OFR2 gives Fe2Al3 (space group P-3m1, trigonal) a theoretical energy band gap of 0.00 eV.

r2SCAN gives Cd2Sn2S3Se (space group R3m) a B0 of 67 GPa.

HSE06 gives In2AlNAs2 (space group I-4m2, tetragonal) an isotropic shear modulus μ (Hill approximation) of 40.07 GPa, an E_VRH of 103.6 GPa, a second-order elastic constant C11 of 150.3 GPa, a second-order elastic constant C12 of 38.09 GPa, a second-order elastic constant C13 of 64.98 GPa and a second-order elastic constant C33 of 113.2 GPa.

PBEsol gives Ta4Mo (space group C2/m, monoclinic) a density of electronic states g(E) within roughly 0.2 eV on either side of the Fermi level of 1.034 states/eV per atom, an isotropic shear modulus μ (Hill approximation) of 68.02 GPa, an E_VRH of 185.0 GPa, a direction-averaged ωp of 6.779 eV, a directionally averaged resistivity–mean free path product of 6.235 10⁻¹⁶ Ω m² and a Poisson's ratio (Voigt–Reuss–Hill average) of 0.360.